Calculations on LiCu2TaSe3S (Cm) with HSE06 yield an energy of mixing from LiCu2TaSe4 and LiCu2TaS4 in the P-42m structure of -2.229 meV/atom. With WC, we obtain for LiCu2TaSeS3 (Cm) an energy of mixing from LiCu2TaSe4 and LiCu2TaS4 in the P-42m structure of -2.840 meV/atom.